compound, symmetry, system, functional, remark, lowest optical phonon at the zone centre (negative if imaginary) [cm⁻¹]
orthorhombic Ti4PtAg, Cmmm, -, PBEsol, -, 74.94
Cd4STe3, Cm, -, r²SCAN, -, 29.58
chalcopyrite CdGeAs2, -, [001]–[110] shear strain: +1.2%, r²SCAN, -, 46.72
rhombohedral In4NAs2P, R3m, -, r²SCAN, -, 35.16
ZrSnSSe3, P3m1, at 2 GPa, PET-MAD-S 1.6+D3(BJ) (machine-learned potential), -, 31.37
TiZrSn2P2, P4mm, -, r²SCAN, -, -57.26
tetragonal Nb4Co3Ir, I4/mmm, -1.5% strain applied along the [110] axis, PET-MAD-S 1.6 (machine-learned potential), -, 58.19
rhombohedral CdAlSbSe, R3m, "biaxial ε∥ = -2%, (0001) plane", CAM-B3LYP, -, 51.25
trigonal Mg3Zn3S5Se, P3m1, -, PET-OMAD-S (machine-learned potential), -, 30.24
VCo2, Immm, -, PBEsol, -, 161.8
Ti3PbB, Pm-3m, on the lattice of Ti3GaB, PBEsol, -, 146.8
monoclinic MgZn3Te4, Pm, -, PBEsol, -, 37.13
cubic SnSe2, Pa-3, -, r²SCAN, -, -41.70
Cs2PbCl2At2, I4/mmm, -, LDA, -, 20.65
WRuCo2, I-4m2, -, HSE12s, doubtful, 141.9
MoNi6Zn, P4/mmm, on the lattice of MoPd6Zn, PBEsol, -, 59.53